Simulation summary

DFT-PBEsol predicts that Cs2Sb2STe2Se (space group P1) has a transverse acoustic velocity vT in polycrystalline form of 0.935 km/s and a Debye temperature (elastic) of 90.70 K.
PET-OMat-S (machine-learned potential) gives HfFeCoGa (space group F-43m) an average volume per atom of 14 Å^3/atom.
M06-SX predicts that Rb2MnI4 (space group I4/mmm) ((001) in-plane biaxial strain of -2.25%) has a net magnetic moment μ of 0.0 μ_B/atom.
SCAN+rVV10 predicts that In5AlAs2Sb4 (space group P3m1) ((0001) in-plane biaxial strain of +2%) has a strain energy of 7.673 meV atom⁻¹ and a ⟨σ∥⟩ (tension positive) of 2.100 GPa.